Calculated properties

AgNiLa2 (P4/mmm) by r2SCAN => interband imaginary permittivity ε″ at 3 eV 11, interband imaginary permittivity ε″ at 5 eV 6.9
ZnMgRbCl5 (C2/c) by r²SCAN+rVV10 => electron effective mass at 14° from the a axis 0.48 m_0, effective electron mass m*_e (⊥ to that direction) 0.41 m_0